Computed values

atomic Si on the stepped Mo(321) surface, 1.8 Si/nm², most stable site by rev-vdW-DF2 → max. host atom displacement 0.13 angstrom, elastic strain energy stored in the host lattice 0.19 eV
interstitial Si in the Rh(110) subsurface, 1.6 Si atoms/nm², lowest-energy site 2.15–4.3 Å below the surface by rev-vdW-DF2 (remark: metastable, as a structure with a displaced host atom lies over 1 eV lower) → max. host atom displacement 0.45 angstrom, elastic strain energy stored in the host lattice 3.31 eV
atomic Cl on the N-terminated ε-TaN(10-11) surface, 1.2 Cl/nm², most stable site by rev-vdW-DF2 → max. host atom displacement 0.07 angstrom, elastic strain energy stored in the host lattice 0.14 eV
subsurface interstitial F under the Si/Ti-terminated Ti5Si3(0001) surface, the most weakly bound atom of an adsorbed layer of 10.4 F atoms/nm² (5 per cell), with the others left on the surface, most stable site up to 2.15 Å deep by rev-vdW-DF2 → maximum displacement d_max of any host atom in response to all F in the supercell 0.61 angstrom, host deformation energy E_def (per cell, all F atoms combined) 2.42 eV
subsurface interstitial F under the Co/Si-terminated CoSi2(110) surface, 1.2 F atoms/nm², most stable site up to 2.15 Å deep by rev-vdW-DF2 → max. host atom displacement 0.61 angstrom, elastic strain energy stored in the host lattice 2.51 eV
subsurface interstitial B under the Si-terminated hexagonal MoSi2(10-11) surface, 1.4 B atoms/nm², most stable site 2.15 to 4.3 Å deep by rev-vdW-DF2 → max. host atom displacement 0.40 angstrom, elastic strain energy stored in the host lattice 1.90 eV
adsorbed O atom on the Ru(10-10) surface, O coverage 10.1 atoms/nm² (7 per cell), most weakly bound adatom at its most stable site, the rest staying adsorbed by rev-vdW-DF2 → maximum displacement d_max of any host atom in response to all O in the supercell 0.20 angstrom, host deformation energy E_def (per cell, all O atoms combined) 0.95 eV
subsurface interstitial N under the ferromagnetic Ni(111) surface, 2.1 N atoms/nm², most stable site up to 2.15 Å deep by rev-vdW-DF2 → max. host atom displacement 0.20 angstrom, elastic strain energy stored in the host lattice 0.48 eV